Within PBEsol, cubic double perovskite Sr2FeMoO6 is found to have a net magnetic moment of 0.40 μB per atom. Experimentally, Sr2FeMoO6 (perovskite, Fe/Mo ordered) has a saturation moment per atom of 0.4 μB (approximate, low temperature, extrapolated to full Fe/Mo order, neutron powder diffraction). Within r2SCAN, K2CrMnF10 (Pmc21) is found to have a net magnetic moment of 0.36 μB per atom. Within PBE+U, Ca8VGe2O14 (C2, #5) is found to have a net magnetic moment of 0.04 μB per atom. Within LDA, MgMnSSe (Pmm2) (on the lattice of MgZnSSe) is found to have a net magnetic moment of 1.25 μB per atom. Within PBE, NiPt (P-3m1, #164) is found to have a net magnetic moment of 0.50 μB per atom. As measured, NiPt (disordered, Fm-3m) has a saturation moment per atom of 0.25 μB (disordered, vibrating sample magnetometer). Ag2Mn2OF6 (Fd-3m, #227) was studied in PBE+U, where its net magnetic moment equals 0.73 μB per atom. Within MS2, B2 MnHg (remark: not the ground state) is found to have a net magnetic moment of 2.05 μB per atom. BaSrRu2O6 (Fm-3m) was studied in BLYP, where its net magnetic moment equals 0.33 μB per atom. Within PBEsol, TaNb4VN6 (P4/mmm, #123) (2.5 GPa) is found to have a net magnetic moment of 0.06 μB per atom. Mn2AlC2 (Cmmm, #65) (lattice fixed to that of Mn2AlB2) was studied in LDA, where its net magnetic moment equals 0.52 μB per atom. B2 FeCo (Pm-3m) was studied in r2SCAN, where its net magnetic moment equals 2.41 μB per atom. Experiment gives it a saturation moment per atom of 2.42 μB (ordered alloy). V3Ga (P63/mmc, #194) was studied in SCAN, where its net magnetic moment equals 0.48 μB per atom.